Computed values

PET-OMat-S (machine-learned potential) run on InNb₁₂Pd₃ [Pmmm, orthorhombic], neutral palladium monovacancy (VPd) (site 2 of 2), relative to the pure elements, supercell of 32 atoms finished: E_form = 3.58 eV
DFT (PBEsol) run on Pd₈Sn [I4/mmm, tetragonal], (110) face, 5.9 Å slab finished: surface energy per unit area = 1.89 J m⁻²
HSE06+D3(BJ) run on S₄TaZr [P2/m, monoclinic], neutral sulfur monovacancy (VS) (next to 1 Ta and 2 Zr), 24 atoms/cell finished: N(E) within ~0.4 eV of EF = 0.280 states/eV per atom
r2SCAN meta-GGA run on YZn₂Zr [Fm3̄m, cubic], lanthanum on the yttrium site (LaY), 1 out of 8 finished: unit cell dimension a = 6.901 Å, average nearest-neighbor distance at the 8-coordinate dopant site = 3.070 Å, change in average atomic volume = 0.970 %
MS-B86bl run on BiPd₂ [Cmc2₁, orthorhombic] (remark: doubtful: it includes the strain energy of another functional's geometry) finished: E_form = -0.23 eV atom⁻¹
r2SCAN meta-GGA run on Ba5Ta4O15 [P-3m1], S substituting for O (site 1 of 3), 1 in 15 finished: substitutional energy = 3.79 eV
GAM run on Au₄Mn₃ [I4/mmm, tetragonal], (110) face, 9.3 Å slab (remark: not the ground state; doubtful: it includes the strain energy of another functional's geometry) finished: surface energy per unit area = 0.65 J m⁻²
DFT (PBEsol) run on BiRh₄Sb₃Sr₂ [C222, orthorhombic], arsenic on the antimony site (AsSb) (5-fold site), 1 out of 9 finished: N(E) within ~0.4 eV of EF = 0.660 states/eV per atom
WC run on Au₄ScZn₃ [P4/mmm, tetragonal], neutral gold monovacancy (VAu), 32 atoms/cell finished: N(E) within ~0.4 eV of EF = 0.380 states/eV per atom
r2SCAN+SOC run on Ge₅Si [R32, rhombohedral], carbon on the silicon site (CSi), 1 out of 8 (remark: doubtful: it includes the strain energy of another functional's geometry) finished: substitutional energy = 2.00 eV
HSE06 hybrid DFT run on CaGeIr₂Ti [I4̄m2, tetragonal], (100) face, 8.1 Å slab finished: work function φ = 3.65 eV
HSE06 hybrid DFT run on AsCu₂GaSe₄ [I4̄2m, tetragonal], (100) face, 14.2 Å slab finished: ionisation energy = 4.83 eV
r2SCAN meta-GGA run on Cd₂Hg₃Te₅ [Imm2, orthorhombic], (100) face, 4.6 Å slab finished: ionisation energy = 5.36 eV
M05-2X run on S₇SeZn₈ [P4̄m2, tetragonal], mercury on the zinc site (HgZn) (site 3 of 4), 6.25% Hg doping finished: computed largest spacing between adjacent energy levels near the Fermi level = 4.998 eV, computed energy of the lowest unoccupied state relative to the highest occupied state = 4.998 eV
r2SCAN+rVV10 run on Cr2Pd2C [R-3m], (10-11) surface, 9.6 Å film (remark: doubtful: the run may have ended in a false, metastable or unconverged electronic or spin state) finished: net magnetization = 0.89 μB/atom
r2SCAN meta-GGA run on Ti2CoNi [Amm2] (remark: doubtful: the cell and its end members may not have kept one structure) finished: E_mix (ref. TiCo and TiNi, both Cmcm) = 15.96 meV/atom